At the r2SCAN-D4/SMD//B3LYP-D4 level, the aqueous cleavage of the Hf-N bond of Hf(NH2)3-NHHf(NH2)3 (a cluster model of a nitrogen-rich nitride of Hf) by HF2⁻ (with 3 extra explicit water molecules and 1 M etchant, route where the new group first attaches to the metal) (remark: this method missed its lab check; the metal has fewer neighbors than in many solids, so may react far more easily than its film; the metal may hold too few waters; ωB97M-V's barriers on metals are below measured ones; forms with a further bridge, which can be much lower, were left out) shows a ΔG‡(25 °C, largest rise from reactants or any earlier minimum) of 45.6 kJ/mol and a log10 of the reaction rate per bond in 1/s from the Eyring equation at 25 °C with 1 M etchant of 4.8.
At the r2SCAN+rVV10 level, an unsupported 5-cation-layer (111) slab cleaved from ferroelectric o-HfO2 (Pca21) (c as polar axis, positive polar surface functionalized with OH⁻ and negative one with H⁺, areal density 2 per 45 Å² each) (remark: not checked against measurements; sensitive to the arrangement of H; the k-mesh can miss a band edge) shows an E_ea relative to the bulk conduction-band edge (positively polarised face) of 0.65 eV and a bulk-based EA of the negatively polarized surface of 0.58 eV.
At the r2SCAN-D4//ωB97X-D3(BJ) level, the gas-phase dissociative electron attachment e⁻ + MeCp → C6H6⁻ (SMILES CC1=CC=C[C]1) + H (parent molecule: methylcyclopentadienyl radical) (remark: not checked against measurements) shows a thermochemical threshold E_th(0 K) of 3.14 eV.
At the r²SCAN level, a Ga atom (bonded to 4 O; 3.94 Å from the defect) at an O vacancy holding one H (charge +1; as H on metal; the missing O was bonded to 2 In and 2 Zn; nearest metals Zn at 1.8 Å, Zn at 1.9 Å, In at 2.2 Å, In at 2.6 Å and Ga at 3.4 Å) in amorphous 2:1:2 indium-gallium-zinc oxide (remark: such values missed their lab check; a learned potential made the glass) shows a ⁷¹Ga quadrupolar coupling constant C_Q of -9.1 MHz and an electric-field-gradient (EFG) asymmetry η of 0.60.
According to transition-state theory on optB88-vdW//r2SCAN+rVV10, HfCl4 adsorbed on pristine Rh(111) (surface cell area 0.99 nm², p = 10 Pa) (remark: not checked against measurements; its electronic state is in doubt; r2SCAN+rVV10's magnetism here may be an artefact) has a log10 of the equilibrium fractional coverage of the molecular (non-dissociated) precursor state at 250 °C, ignoring its reactions of 0.0.
According to r2SCAN on HSE06 geometries, interstitial In in zinc-blende InP (space group F-43m) (charge +2, spin 1/2, about Td symmetry, nucleus: P with 4 In at 2.54 to 2.57 Å, 6.46 Å from the atom with the most spin, mean of 12 alike) (remark: the isotropic part lacks core polarization) has a ³¹P Fermi contact hyperfine constant of 18.4 MHz and a ³¹P anisotropic hyperfine coupling constant b (A∥ = a + 2b) of 3.88 MHz.
At the optB88-vdW//r2SCAN+rVV10 level, tricarbonyl(trimethylenemethane)ruthenium adsorbed on a full inhibitor layer of acetic acid (bound by AcOH → C2H3O* + O* + ½ H2; 3.9 per nm²), less one molecule per cell, on pristine Mo(110) (supercell area of 1.54 nm²) (remark: not checked against measurements; it binds more strongly between the inhibitors) shows a molecular adsorption energy (negative if bound) of -0.49 eV.
At the CCSD(T)//PBE0-D3(BJ) level, the gas-phase reaction SiI3N(CH3)2 → SiI3NCH3 + CH3 (remark: not checked against measurements; a structure keeps a stray imaginary mode) shows a ΔH_rxn at 298 K of 360.8 kJ/mol.
At the r2SCAN+rVV10 level, the reaction Sn(acac)* + F* + Hacac(g) → Sn(acac)2* + HF(g) at a top Sn atom (originally bonded to 6 F) on SnF4(001) (1.65 nm² cell) (remark: not checked against measurements) shows a ΔE_rxn for the ligand-uptake step of 0.12 eV.
According to r²SCAN, silicon-site iron in β-Si3N4 (space group No. 176) (-2 charge state with 4 unpaired e⁻) has a Fe displacement from the ideal lattice site of 0.10 angstrom.
At the r2SCAN-D4//ωB97X-D3(BJ) level, the gas-phase dissociation SO2F → SO2 + F (remark: not checked against measurements) shows a bond dissociation energy at 0 K of 2.16 eV.
At the r2SCAN+rVV10 level, polar orthorhombic (Pca21) ZrO2 with Lu on 12.5% of the cation sites and Nb on 12.5% of the cation sites (stress-free, one quasi-random Zr24Lu4Nb4O64 cell) shows an average AIM (Bader) charge of Lu of 2.22 e, an average AIM (Bader) charge of Zr of 2.69 e, an average AIM (Bader) charge of Nb of 2.87 e and an average AIM (Bader) charge of O of -1.33 e.
At the rev-vdW-DF2//r2SCAN+rVV10 level, HNEtMe adsorbed on Si(100)-(2×1), with one OH and one H on each dimer, and every OH on the same side of the row (adsorbed without dissociation, 0.85/nm²) (remark: not checked against measurements) shows an E_ad (negative values indicate attraction to the surface) of -0.91 eV.
At the r2SCAN+rVV10 level, HNEt2 adsorbed on amorphous Al2O3 with 7.2 OH per nm² (adsorbed without dissociation, 0.90/nm²) (remark: one small patch, and a learned potential made the glass; the surface is metastable, as it has a lower form) shows a shortest bond from adsorbate N to surface Al of 2.08 angstrom, a largest C-N bond length change upon adsorption of 0.040 angstrom and a largest C-H bond length change upon adsorption of -0.013 angstrom.
According to ωB97M-V/C-PCM//B3LYP-D4, HF-assisted B–F bond hydrolysis in aqueous [B(OH)2F-F]⁻ (dissociative mechanism, 3 additional explicit waters, etchant concentration 1 mol/L) (remark: this method missed its lab check) has a free energy of the pre-reaction complex with respect to the isolated reactants at 25 °C of 7.6 kJ/mol, a Gibbs energy of the first transition state relative to the separated reactants (B-F breaks and H transfer, 25 °C) of 62.0 kJ/mol, a ΔG(separated reactants → intermediate) for bond cleavage without replacement at 25 °C of 29.7 kJ/mol, a Gibbs energy change from the separated reactants to transition state 2 (formation of the B–O bond accompanied by hydrogen transfer) at 25 °C of 42.3 kJ/mol and a ΔG of the product complex vs. separated reactants (25 °C) of 31.4 kJ/mol.
At the PBEsol level, the step along [0001] on the (10-10) surface of Ru (space group P63/mmc) (unreconstructed, terrace ending in a close pair of planes, one layer high, from the vicinal (4-1-30) surface with terraces 9.4 Å wide, second lowest-energy edge termination in PBEsol, whose least coordinated atom is Ru with 5 neighbours, mean over the Ru atoms with 9 neighbours within 3.15 Å) shows a displacement Δz from the ideal bulk site along the outward normal of the vicinal surface of 0.00 angstrom, a mean bond strain with respect to the bulk crystal of -0.8 % and a mean energy of the filled d states (E_F set to zero) of -2.94 eV.
At the scalar-relativistic Hartree-Fock level, an isolated Cl⁰–Cs⁰ atom pair (pair energy minus the sum of the isolated-atom energies, lowest state found) (remark: not checked against measurements) shows a two-body interaction energy at 1.2 Å separation of 90.10 eV, a two-body interaction energy at 1.3 Å separation of 62.60 eV, a two-body interaction energy at 1.4 Å separation of 43.49 eV, a two-body interaction energy at 1.5 Å separation of 30.48 eV, a two-body interaction energy at 1.6 Å separation of 21.50 eV and a two-body interaction energy at 1.8 Å separation of 10.21 eV.
At the r2SCAN+rVV10 level, wurtzite GaN alloyed with Sc at 50% of the cation sites ((0001)-oriented film at -2% biaxial strain, single Ga24Sc24N48 special quasirandom structure, monodomain) (remark: not checked against measurements) shows an e33 of 1.79 C m⁻², an e31 of -0.64 C m⁻², an e15 of -0.31 C m⁻² and a piezoelectric stress constant e31,f of a clamped thin film of -1.84 C m⁻².
According to PBE0-D3(BJ) on a saddle from the learned potential OrbMol-v2, the gas-phase silylation Pt(MeCp)(CH3)3 + SiH4 → Pt(MeCp)(SiH3)(CH3)2 + CH4 (remark: not checked against measurements; DFT didn't confirm this saddle) has an electronic energy of the singlet transition state relative to the separated reactants of 116.5 kJ/mol.
According to r2SCAN-D4/SMD//B3LYP-D4 with no outer waters, the aqueous equilibrium [WO3(OH)]⁻ + HF + H2O ⇌ [WO2F(OH)2(H2O)]⁻ (remark: not checked against measurements, and ωB97M-V/SMD's mean absolute error on binding constants is 8.1 log units) has a logarithm of the equilibrium constant (log_10 K) at 25 °C of 6.5.
According to ωB97M-V//PBE0-D3(BJ), the gas-phase reaction TaCl5(py) → TaCl5 + pyridine (py: pyridine) (remark: not checked against measurements) has a bond-breaking enthalpy at 298 K of 121.9 kJ/mol, a Gibbs free energy of reaction at 298 K and 1 bar of 71 kJ/mol, a Gibbs free energy of reaction at 500 K and 1 bar of 35 kJ/mol and a Gibbs free energy of reaction at 700 K and 1 bar of -1 kJ/mol.
According to optB88-vdW//rev-vdW-DF2, the reaction Ir(acac)3(g) + 3/2 Si2H6(g) → Ir(s) + 3 SiH3OC(CH3)(CHC(CH3)(O))(g) (acac: acetylacetonate) (remark: this method missed its lab check, putting depositions too far uphill) has a reaction energy without zero-point or thermal corrections of -1.88 eV, a free energy change of the reaction at 200 °C, 1 bar of each gas of -2.46 eV, a free energy change of the reaction at 300 °C, 1 bar of each gas of -2.59 eV and a free energy change of the reaction at 400 °C, 1 bar of each gas of -2.71 eV.
According to PBEsol ΔSCF on r2SCAN+rVV10 geometries, a Br atom (bonded to Al of the surface) of reacted HBr (split into Br (on Al) and H (on N)) on bare AlN(10-10) (coverage 1.08 per nm²) (remark: not checked against measurements; other products may be lower) has a ΔBE(Br 3d5/2) vs. Br bonded to H in HBr(g) of -3.65 eV.
At the rev-vdW-DF2//r2SCAN+rVV10 level, the reaction MoCl5 → MoCl4* + Cl* at a full inhibitor layer of bis(dimethylamino)dimethylsilane (bound by SiMe2(NMe2)2 + H* → SiC4H12N* + C2H7N; 2.3 per nm²), less one molecule per cell, on hydroxylated ZrO2(-111) in the monoclinic phase, with 4.5 bridging OH/nm² (supercell area of 1.33 nm²) (remark: not checked against measurements; in the adsorbed product the ligand only bridges to the surface; other bonds change too) shows an energy change of reaction from isolated reactants to adsorbed products of -2.96 eV.